Within r²SCAN, LaTiS3 in Pnma is found to have an enthalpy of formation of -2.06 eV per atom.
Within r²SCAN, Al2V4O13 in C2/m is found to have an enthalpy of formation of -2.68 eV per atom.
Pb2TeI2 in R-3m was studied in rev-vdW-DF2, where its enthalpy of formation equals -0.53 eV per atom.
Within r²SCAN, LiCu4Mg5(SO4)5F5 in P-1 is found to have an enthalpy of formation of -2.00 eV per atom.
Within r²SCAN, CdZnSn2O6 in R3 is found to have an enthalpy of formation of -1.67 eV per atom.
KIn6As5Te2 in P-4m2 was studied in r²SCAN, where its enthalpy of formation equals -0.52 eV per atom.
Na5Al32Ge4 in P4mm was studied in r2SCAN+rVV10, where its enthalpy of formation equals -0.05 eV per atom.
Within r²SCAN, ZrTaC2 in I4_1/amd is found to have an enthalpy of formation of -0.87 eV per atom.
CsPt2Ge2 in Fmmm was studied in r²SCAN, where its enthalpy of formation equals -0.51 eV per atom.
GeSeS in P2_1/c was studied in r2SCAN+rVV10, where its enthalpy of formation equals -0.34 eV per atom.
SnMoO4F2 in P-1 was studied in r2SCAN+rVV10, where its enthalpy of formation equals -2.24 eV per atom.
Within r²SCAN, HfTa2Nb2W12Os2 in R-3m is found to have an enthalpy of formation of -0.17 eV per atom.